Calculated properties

* CdSr4S5 in #139: PET-OMat-S (machine-learned potential) (remark: without LO-TO splitting) top zone-centre optical mode 306 cm⁻¹
* CuMn2C in #166: PET-OMat-S (machine-learned potential) (remark: without LO-TO splitting) top zone-centre optical mode 613 cm⁻¹
* In4NaI5 in #166: DFT (PBEsol) (remark: without LO-TO splitting) top zone-centre optical mode 141 cm⁻¹
* SrMg2Cu2 in I4/mmm: DFT (PBEsol) (remark: without LO-TO splitting) top zone-centre optical mode 269 cm⁻¹
* LaY3As4 in Cmmm: PET-OMat-S (machine-learned potential) (remark: without LO-TO splitting) top zone-centre optical mode 191 cm⁻¹
* MoCaF6 in #225: PET-OMat-S (machine-learned potential) (remark: without LO-TO splitting) top zone-centre optical mode 604 cm⁻¹
* TiCu3Al2 in P63/mmc: DFT (PBEsol) (remark: without LO-TO splitting) top zone-centre optical mode 337 cm⁻¹
* Cu4Si in I4/m: DFT (PBEsol) (remark: without LO-TO splitting) top zone-centre optical mode 276 cm⁻¹
* Sc2Rh4TlAl in P4/mmm: DFT (PBEsol) (remark: without LO-TO splitting) top zone-centre optical mode 327 cm⁻¹
* Ni2PtCo3 in #141: EAM (force field) (remark: without LO-TO splitting) top zone-centre optical mode 300 cm⁻¹
* ordered W0.5Mo0.5S1.5Se0.5, 2D sheet, +1% uniaxial strain in its plane, at right angles to a shortest lattice vector: PET-OMat-S (machine-learned potential) (remark: without LO-TO splitting) top zone-centre optical mode 428 cm⁻¹
* CuSiP2 in #122: DFT (PBEsol) (remark: without LO-TO splitting) top zone-centre optical mode 459 cm⁻¹